r2SCAN+U run on Ba2Co(PO4)2 [P2_1/c, #14] finished: minimum P–O interatomic distance = 1.52 Å, minimum Co–O interatomic distance = 2.06 Å, minimum Ba–O interatomic distance = 2.64 Å
r2SCAN run on Ca2Y3Mg2 [Cmmm, #65] finished: minimum Y–Mg interatomic distance = 3.29 Å, minimum Ca–Mg interatomic distance = 3.41 Å, nearest-neighbour spacing d(Y–Y) = 3.58 Å
r2SCAN run on CaFeZr2N4 [Cmcm, #63] finished: minimum Fe–N interatomic distance = 1.90 Å, minimum Zr–N interatomic distance = 2.13 Å, minimum Ca–N interatomic distance = 2.48 Å
r2SCAN run on Zr4ZnC2Sb [P-6m2, #187] finished: minimum Zr–C interatomic distance = 2.32 Å, minimum Zr–Zn interatomic distance = 2.98 Å, minimum Zr–Sb interatomic distance = 3.03 Å